bare TiN(100), (2,4-dimethylpentadienyl)(ethylcyclopentadienyl)ruthenium adsorbed on a full inhibitor layer of butanethiol (bound by BuSH → C4H9S* + ½ H2; 5.6 per nm²), less one molecule per cell,, 1.78 nm² cell by transition-state theory on optB88-vdW//r2SCAN+rVV10 (remark: not checked against measurements; its electronic state is in doubt; the reference layer relaxed to a lower form; with estimated vibrations) -> log10 of the rate constant of molecular desorption in s⁻¹ (150 °C) 11.1, log10 of the rate constant of molecular desorption in s⁻¹ (250 °C) 12.6
Al(111) with a terrace Br coverage of 0.9 nm⁻², etch step *Al + *Br → AlBr(g) (the Al is an adatom, and takes Br from the terrace), in-plane supercell area: 1.10 nm2 by r2SCAN+rVV10 (remark: the saddle may be that of another motion) -> zero-point correction to the activation barrier (from the start of the path) 0.00 eV
gas-phase dissociation Zr(NH2)(NMe2) → Zr(NH2) + NMe2 by CCSD(T)//ωB97X-D3(BJ) (remark: not checked against measurements; a ground state's spin is unsure) -> bond dissociation energy at 0 K 3.80 eV
cristobalite-like GeSe2 (I-42d), N atom occupying a Se lattice site by r2SCAN+rVV10 with HSE06 band edges + a polaron self-interaction correction (remark: this method missed its lab check) -> transition level above valence band (0/-1) 0.55 eV, transition level below conduction band (0/-1) 1.82 eV